Computed values

Compound & Symmetry & Case & Functional & Result \\
\hline
Ba$_2$Au$_3$CuAs$_4$ & C222 & Li incorporated on the Au sublattice (5-fold site), 1-in-9 replacement & r²SCAN & unit-cell parameter a 6.521 angstrom; b-axis length 6.535 angstrom; unit-cell parameter c 10.49 angstrom; doped-site bond distance d$_{avg}$, averaged over the 5 nearest neighbours 2.599 angstrom; per-atom volume change ΔV/V$_0$ -0.802 % \\
Fr$_3$Bi & - & thin (110)-oriented layer, thickness t ≈ 10 Å & GGA-PBEsol & unit-cell parameter a 6.632 angstrom; b-axis length 9.379 angstrom; average nearest-neighbour interatomic distance 3.935 angstrom; thickness between the outermost atoms 7.581 angstrom \\